DFT-HSE06 predicts that a (100) slab of Cs<sub>5</sub>F<sub>4</sub>Cl (C2/m, monoclinic) (12.5 Å thin film) has an electron affinity of 0.53 eV.
HISS predicts that a (110) slab of Pb<sub>4</sub>SnS<sub>5</sub> (I4/m, tetragonal) (13.1 Å thin film) has an electron affinity of 3.02 eV.
r²SCAN-L predicts that the (0001) surface of In2Se (P63/mmc) (5.6 Å film) has an electron affinity of 3.42 eV.
rev-vdW-DF2 gives a sheet of InGaSe<sub>2</sub> (P3m1, trigonal) (N = 3 layers) (remark: doubtful) an electron affinity of 4.82 eV.
DFT-PBEsol predicts that a (110) slab of LiCaCoH<sub>6</sub> (F-43m, cubic) (9.4 Å thin film) has an electron affinity of 2.99 eV.
DFT-PBEsol gives the (100) surface of ZnSe (Pmmn) (4.0 Å film) an electron affinity of 3.53 eV. When ZnSe (F-43m) is measured, the electron affinity is 3.9 eV.
HSEsol gives a (010) slab of In<sub>2</sub>ZrTe<sub>3</sub> (C2/m, monoclinic) (6.4 Å thin film) an electron affinity of 4.28 eV.
HSE03 predicts that a (100) slab of matlockite-type GdOCl (5.8 Å thin film) has an electron affinity of 1.58 eV.
r²SCAN+D3(BJ) gives a (110) slab of SrAgBi (F-43m, cubic) (10.0 Å thin film) an electron affinity of 3.32 eV.
DFT-r2SCAN predicts that a neutral yttrium vacancy in a sheet of YInI<sub>6</sub> (calculated in a cell of 32 atoms) has an electron affinity of 5.70 eV.
DFT-PBEsol predicts that the (100) surface of RbGdTe4 (P4/nbm) (10.1 Å film) has an electron affinity of 3.90 eV.
DFT-PBEsol predicts that a (110) slab of Sb<sub>2</sub>OS<sub>2</sub> (Cmc2<sub>1</sub>, orthorhombic) (7.4 Å thin film) has an electron affinity of 3.75 eV.
DFT-HSE06 gives a (010) slab of Li<sub>2</sub>TlCl<sub>3</sub> (Immm, orthorhombic) (7.7 Å thin film) an electron affinity of 2.69 eV.
SCAN+rVV10 predicts that a (101) slab of RbCaF<sub>3</sub> (P4/mbm, tetragonal) (14.5 Å thin film) has an electron affinity of 1.62 eV.
DFT-PBEsol gives the (001) surface of MgPb6S7 (C2/m) (9.1 Å film) an electron affinity of 3.42 eV.
DFT-r2SCAN predicts that a (010) slab of InGa<sub>2</sub>BAs<sub>4</sub> (Cm, monoclinic) (3.9 Å thin film) has an electron affinity of 3.84 eV.
DFT-PBEsol predicts that a sheet of Pd<sub>2</sub>GeO<sub>6</sub> (C2/m, monoclinic) (N = 3 layers) has an electron affinity of 6.50 eV.
DFT-HSE06 predicts that a (110) slab of Ba<sub>4</sub>AsSe<sub>2</sub> (Cmcm, orthorhombic) (8.7 Å thin film) has an electron affinity of 1.90 eV.
sX-LDA gives a (010) slab of Cs<sub>2</sub>NH<sub>5</sub> (Cm, monoclinic) (8.8 Å thin film) an electron affinity of 0.68 eV.
DFT-HSE06 predicts that a sheet of PbAt<sub>2</sub> (P6<sub>3</sub>mc, hexagonal) (layer count 1) has an electron affinity of 3.66 eV.
PBEsol+U predicts that a (001) slab of LaCrF<sub>6</sub> (Fm-3m, cubic) (4.2 Å thin film) has an electron affinity of 4.05 eV.
DFT-r2SCAN gives a (110) slab of Fr<sub>2</sub>RbLuF<sub>6</sub> (Fm-3m, cubic) (6.8 Å thin film) an electron affinity of 1.18 eV.
PBEsol+D3 predicts that a (010) slab of Cs<sub>2</sub>SrSn<sub>2</sub>Se<sub>4</sub> (C2/m, monoclinic) (8.5 Å thin film) (remark: doubtful: the cells may differ in a second way, such as a distortion that only some of them made, so their differences needn't come from the stated change) has an electron affinity of 2.87 eV.
r²SCAN+rVV10 gives a (001) slab of KGeTe<sub>3</sub> (P-1, triclinic) (6.5 Å thin film) an electron affinity of 3.47 eV.